ZnSnAsSb in R3m, (11-20) surface, 8.5 Å film by PBEsol → surface energy 0.54 J/m²